* RhPdGe2 (space group P21/c): DFT-r2SCAN mass density 9.44 g/cm3, decomposition energy ΔE_d (compound minus competing phases) -2 meV atom⁻¹, cohesive energy 4.83 eV/atom, density of states at the Fermi level 0.23 per eV per atom
* Th2COF2 (space group P-4m2): DFT-HSE06 calculated E_g (direct) 2.79 eV
* RbNi3S3 (space group Fmmm): DFT-PBE net magnetization 0.00 μ_B/atom
* Zr3Ni (space group Cmcm), (023) surface, no spin: DFT-r2SCAN surface energy σ 1.83 J m⁻²
* RhSn2 (space group I4/mcm): DFT-r2SCAN net magnetization 0.00 μ_B/atom
* Ba2HfS4 (space group I4/mmm): r2SCAN+rVV10 E_f -2.26 eV/atom
* NpAs (space group Fm-3m), (100) surface: RPBE (remark: on (100), nearest to Np) DFT-RPBE energy of side-by-side H2 dissociation products 1.00 eV
* Cs9Sb2I3 (space group P-3m1): r2SCAN+rVV10 mean atomic volume 69.5 Å3/atom
* WS2 grown at 675 °C (anion share 0.1) with As at a doping level of 10^18 cm⁻³: our DFT code (r2SCAN) base-10 logarithm of the hole concentration per cm³ 17.55, supersaturation Δμ -0.328 eV
* Os/Ru(0001) at 85 °C and 100 Pa: our DFT code (PBE) lowest second-layer exchange energy -0.23 eV, E_a(O + H) 1.56 eV, E_a(OH + H) 0.84 eV, cleaning time (log10 of the value in seconds) 8.37
* scandium oxychloride (space group Pmmn): DFT-r2SCAN r2SCAN electronic dielectric constant 3.33
* YRhTe (space group F-43m): r2SCAN+rVV10 mean atomic volume 22.6 Å3/atom
* SrPbSnF6 (space group Cmcm): r2SCAN+rVV10 net magnetization 0.00 μ_B/atom
* LaLuTe3 (space group Fddd): r2SCAN+rVV10 net magnetization 0.00 μ_B/atom
* SnSe grown at 300 °C (anion share 1) with Ag at a doping level of 10^19.04 cm⁻³: VASP (PBEsol) (remark: in holes, at the solubility limit) log10 of the doping limit in cm⁻³ 19.58
* fourfold vacancy beside Y in HfO2 at Δμ(O) = −4.5 eV: VASP (PBEsol, Makov-Payne) (remark: Fermi level 2 eV below the conduction edge) defect formation energy 2.00 eV